Calculated properties

r2SCAN+rVV10 predicts that Lu,Ta-codoped polar orthorhombic HfO$_2$ (Pca2₁) with 6.25% Lu and 6.25% Ta on the cation sites (stress-free, one quasi-random Hf28Lu2Ta2O64 cell, uniform polarization reversal through the tetragonal structure) has a mean distance moved by the anions relative to the cations of 0.572 Å and a path-averaged Z* per anion of -1.95 e. r2SCAN+rVV10 gives aluminum-doped HfO$_2$ in the polar Pca2_1 phase, Al on 12.5% of cation sites with compensating V_O on 3.12% of O sites (stress-free, one quasi-random Hf28Al4O62 cell, uniform polarization reversal with oxygen crossing the cation planes, through Pbcm) (remark: a more distorted form of the stress-free polar phase is lower) a mean distance moved by the anions relative to the cations of 0.865 Å and a path-averaged Z* per anion of -2.03 e. r2SCAN+rVV10 predicts that Hf$_{0.5}$Zr$_{0.5}$O$_2$ (Pca2₁) doped with Ce at 6.25% of the cation sublattice ((001) film at 0% biaxial strain, one quasi-random Hf15Zr15Ce2O64 cell, uniform polarization reversal with oxygen crossing the cation planes, through Pbcm) has a mean distance moved by the anions relative to the cations of 0.714 Å and a path-averaged Z* per anion of -2.04 e. r2SCAN+rVV10 predicts that scandium-doped ZrO$_2$ in the polar Pca2_1 phase, Sc on 6.25% of cation sites with compensating V_O on 1.56% of O sites ((111) film at +1% biaxial strain, one quasi-random Zr30Sc2O63 cell, uniform polarization reversal with the polar and spacer layers swapping roles) has a mean distance moved by the anions relative to the cations of 0.515 Å and a path-averaged Z* per anion of -1.96 e.